| Formula | Space group | System | Functional | Remark | Result |
|---|---|---|---|---|---|
| monoclinic Ag2GeHgS3Te | Cm, monoclinic | - | HISS | - | calculated energy band gap 1.22 eV |
| MgY4AuZn2 | R-3m | Mn substituting for Mg, 1 in 4 | r²SCAN+rVV10 | - | density of states within about 0.4 eV of the Fermi energy 0.697 states/eV per atom; spin polarisation near the Fermi level -3.81 %; net spin magnetic moment per cell 3.969 μB; maximum atom-resolved spin moment 4.462 μB |
| HgZnSSe | Pm | (010) surface, 18.1 Å film | r2SCAN | - | valence band maximum below the vacuum level 5.71 eV |
| trigonal In2N6Sc3Y | P3m1, trigonal | substitutional sulfur impurity at the nitrogen site (SN) (site 1 of 6), site fraction 1/24 | optB86b-vdW | - | calculated largest eigenvalue gap in the neighborhood of the Fermi level 0.481 eV; calculated energy gap between occupied and unoccupied states 0.000 eV |
| tetragonal GaMnNiPd(100) surface | I-4m2, tetragonal | 9.5 Å thick film | LDA | doubtful: it includes the strain energy of another functional's geometry | surface energy γ 2.05 J/m² |
| hexagonal PtSSc6Se | P-6, hexagonal | - | PBEsol | - | cell volume per atom 18.9 A^3/atom |
| tetragonal CuNi3P4Sr2 | P-4m2, tetragonal | neutral antisite nickel on the phosphorus sublattice (NiP) (site 2 of 3), 30 atoms per supercell, pure elements as reference | PET-OMat-S (machine-learned potential) | - | ΔEf 1.18 eV |
| rhombohedral ordered Ba0.5Ca0.5F(10-10) surface | R-3m, rhombohedral | 3.8 Å thick film | r2SCAN | doubtful | work function 2.52 eV |